DFT results

HSE predicts that chalcopyrite CuGaS2 in I-42d has a computed direct band gap of 2.195 eV. In the lab, it shows a band gap of 2.4 eV.

r²SCAN predicts that cubic Cs2ScRuO6 in Fm-3m has a Poisson's ratio (Hill) of 0.299, a longitudinal sound velocity vl (polycrystalline) of 5.936 km/s, a transverse acoustic velocity vT in polycrystalline form of 3.176 km/s and a Debye characteristic temperature from elastic data of 438.0 K.

r²SCAN gives Hf2Ir2Co2InSn in P-4m2 (on the lattice of Hf2Ir2Co2ZnIn) a magnetization M of 0.4 μ_B/atom.

r²SCAN predicts that monoclinic Ca4Zn2N2AsP in Pm has a mh* (harmonic average over directions) of 0.275 mₑ.

r²SCAN gives trigonal InGa3AsSb3 in P3m1 (cell parameters taken from InGa3PSb3) a computed E_gap of 0.0 eV.

HSE gives rhombohedral CrBiS2 in R-3m a magnetization M of 0.0 μ_B/atom.

vdW-DF2 predicts that tetragonal ZrTlAl2 in P4/mmm has a mean atomic volume of 21 Å³ per atom.

WC gives tetragonal Na5CuN2 in I4/mmm (+1% axial strain in the [001] direction) a mean atomic volume of 23 Å³ per atom.

GGA-PBEsol gives orthorhombic Ti2Ag3 in Cmcm a magnetization M of 0.4 μ_B/atom.

HSE predicts that monoclinic Co2NiPd in P21/m has a density of states within about 0.2 eV of the Fermi energy of 0.293 states/eV per atom, a degree of spin polarisation around EF of -34.67 % and a largest atomic spin magnetic moment of 2.212 Bohr magnetons.

PET-MAD-S 1.6+D3(BJ) (machine-learned potential) predicts that orthorhombic Zn2Cd3SSe4 in Imm2 has a mean atomic volume of 25 Å³ per atom.

MS0 predicts that GdSn3 in P4/mmm (-1% uniaxial strain along [110]) has a magnetization M of 0.0 μ_B/atom.